{"compound": "intermetallic Zr4Au4AlGa3", "space_group": "P-43m", "system": "+3% [001] uniaxial strain", "method": "PBEsol", "median optical transition energy E_med [eV]": 2.353, "strain energy per atom [meV/atom]": 5.763, "tension-positive uniaxial stress [GPa]": 3.052}
{"compound": "gold rhodium oxide AuRhO2", "space_group": "R-3m", "system": "[1-100]–[0001] shear strain: +1.8%", "method": "SCAN0", "median optical transition energy E_med [eV]": 6.053}
{"compound": "hafnium disulfide", "space_group": "P6_3/mmc", "method": "rev-vdW-DF2", "median optical transition energy E_med [eV]": 4.452}
{"compound": "magnesium mercury beryllium telluride Mg2HgBeTe4", "space_group": "P3m1", "method": "r2SCAN", "median optical transition energy E_med [eV]": 5.008}